Calculations on SnAlAgSe4 (#82) with r²SCAN+rVV10 yield a mass density of 5.06 g cm⁻³, a formation energy ΔE_cp relative to the most competing phases of 14 meV atom⁻¹ and a cohesive energy of 3.61 eV atom⁻¹.
With r2SCAN, we obtain for IrY2 (#62) a formation enthalpy of -0.74 eV atom⁻¹.
With HSE06, we obtain for CuBa2O2Cl (#166) a calculated band gap E_g of 3.88 eV.
With AFQMC on the volume (against r²SCAN), we obtain for Bi(SO4)F (C2/m) an auxiliary-field quantum Monte Carlo correction to the volume of -1.4 %.
Calculations on Pt2CoK2S4 (#12) with r²SCAN+U yield a maximum local magnetic moment of 1.16 Bohr magnetons, a J_s of 0.00 T and a magnetic energy difference ΔE = E_other − E_FM (lowest-energy other order) of -16 meV per magnetic atom.
Calculations on Zr3C2Bi (P63/mmc) with r2SCAN yield a mass density of 8.33 g cm⁻³, a formation energy ΔE_cp relative to the most competing phases of -11 meV atom⁻¹, a cohesive energy of 6.62 eV atom⁻¹ and a N(E_F) of 0.32 per eV per atom.
Calculations on Ga6Fe6Sc (#71) (u: 5.6, double counting: fixed, bands: pbesol, kelvin: 600) with PBEsol+DMFT at 600 K with U = 5.6 eV and a fixed double counting, paramagnetic yield an E_g (DMFT, paramagnetic) of 0.0 eV, a largest long-time local moment (z component, paramagnetic DMFT) of 1.47 Bohr magnetons and a maximum instantaneous local moment along a single axis (DMFT) of 2.17 Bohr magnetons.
Calculations on the (010) surface of GaAsS3 (Cmc21) with r²SCAN+rVV10 yield an IP of 5.74 eV.
With r2SCAN, we obtain for GaFeMn (#194) a mass density of 7.50 g cm⁻³, a formation energy ΔE_cp relative to the most competing phases of 72 meV atom⁻¹, a cohesive energy of 3.68 eV atom⁻¹ and a N(E_F) of 0.22 per eV per atom.
Calculations on Ba4BiSbO (I4mm) with r²SCAN+rVV10 yield a mass density of 5.80 g cm⁻³, a formation energy ΔE_cp relative to the most competing phases of -3 meV atom⁻¹ and a cohesive energy of 4.22 eV atom⁻¹.
With r2SCAN, we obtain for In4K (#139) a cell volume per atom of 29.9 Å^3/atom.
Calculations on TiCo2Ge (#225) with r2SCAN yield a cell volume per atom of 12.2 Å^3/atom.
Calculations on Ti8C3N4 (#12) with the RPA on the bulk modulus (on r²SCAN's orbitals) yield a B_0 (RPA) of 249 GPa.
Calculations on ZnTe (P6422) with r²SCAN+rVV10 yield a shear modulus of 31 GPa and a modulus of elasticity of 80 GPa. In experiments on ZnTe (F-43m), the shear modulus is 23 GPa (polycrystal, 298 K) and the Young's modulus is 61.1 GPa.
With r²SCAN+rVV10, we obtain for AgSbTe (#62) a net magnetic moment μ of 0.00 Bohr magnetons per atom.
With HSE06, we obtain for BaNa2Si2O6 (#4) a calculated lowest direct bandgap of 6.07 eV.
With r²SCAN+D4, we obtain for a (331) slab of cubic Laves phase BiAu2 a work function Φ of 4.53 eV.
With diffusion Monte Carlo on cohesion (with LDA's fixed nodes), we obtain for layered antiperovskite Li7O2Br3 a DMC cohesive energy of 3.65 eV atom⁻¹.
Calculations on Bi4Sr8O17 (#8) with r2SCAN yield a net magnetic moment μ of 0.00 Bohr magnetons per atom.
With r2SCAN, we obtain for Sn2Fe2Sr2N (#12) a shear modulus of 34 GPa and a modulus of elasticity of 85 GPa.
Calculations on Sc3CO2 (#71) with the RPA on formation and cohesion (on r²SCAN's orbitals) yield an E_coh (RPA) of 6.49 eV atom⁻¹ and a formation energy in the random phase approximation of -2.52 eV atom⁻¹.
Calculations on BaTiP2O8 (#12) with r2SCAN yield a shear modulus of 46 GPa and a modulus of elasticity of 113 GPa.
Calculations on AlLiRb2H6 (#164) with the RPA on a reaction (on r²SCAN's orbitals) yield a ΔE_RPA for H2 evolution of 1.05 eV per molecule.
With r2SCAN, we obtain for Co3Mn2Si (#65) a maximum local magnetic moment of 3.30 Bohr magnetons, a J_s of 1.59 T, an absolute value of the spin polarization at E_F of 71 % and a magnetic energy difference ΔE = E_other − E_FM (lowest-energy other order) of 41 meV per magnetic atom.
With r2SCAN, we obtain for the (100) surface of orthorhombic Fe3B (Pnma) a surface energy per unit area of 2.93 J/m².
With vdW-DF-cx, we obtain for IrSbSe4 (#62) a formation enthalpy of -0.20 eV atom⁻¹.
With r²SCAN+U, we obtain for W2AlNiO8 (#1) a cell volume per atom of 10.3 Å^3/atom.
Calculations on OsCo3Pr2Si4 (#115) with r2SCAN yield a mass density of 7.80 g cm⁻³, a formation energy ΔE_cp relative to the most competing phases of 0 meV atom⁻¹ and a N(E_F) of 0.45 per eV per atom.
Calculations on spinel Rh2CoO4 with r²SCAN+DMFT at 600 K, paramagnetic yield a maximum instantaneous local moment along a single axis (DMFT) of 2.87 Bohr magnetons and a largest long-time local moment (z component, paramagnetic DMFT) of 2.84 Bohr magnetons.
Calculations on LuSm3 (#194) with r2SCAN yield a compression modulus of 38 GPa.
With r²SCAN+rVV10, we obtain for SnI2Br2 (#15) a net magnetic moment μ of 0.00 Bohr magnetons per atom.
With HSE06, we obtain for ZrP2O7 (#58) a formation enthalpy of -2.79 eV atom⁻¹.